Calculations on HfTa2Si6 (111) (C222, orthorhombic) with r2SCAN yield a surface energy of 2.09 J/m².
Calculations on Ta3V7Si6 (11-22) (P-62m, hexagonal) with r2SCAN yield a surface energy of 2.46 J/m².
With r2SCAN+rVV10, we obtain for the (33-1) surface of AgIn2AsS2 (Cc) a surface energy of 0.61 J/m².
With r2SCAN, we obtain for YMg2Au3 (10-14) (P-3m1, trigonal) a surface energy of 0.96 J/m².